Computed values

hydrogen-terminated silicon (110) surface (one H per topmost atom) after uptake of 4.8 HCl per square nanometer, recoil ejection of H from the surface, outward normal impulse on the hydrogen atom, bound to 1 surface silicon atom and recessed 0.81 Å from the highest atom, recoil energy 4.299 eV, one trajectory in a 1.25 nm² cell at 0 K by r2SCAN molecular dynamics → height of the H atom above its initial position at 1.92 fs 0.54 Å, height of the H atom above its initial position at 4.11 fs 1.06 Å, height of the H atom above its initial position at 6.99 fs 1.56 Å, height of the H atom above its initial position at 11.06 fs 2.01 Å, height of the H atom above its initial position at 18.39 fs 2.56 Å, height of the H atom above its initial position at 25.87 fs 3.03 Å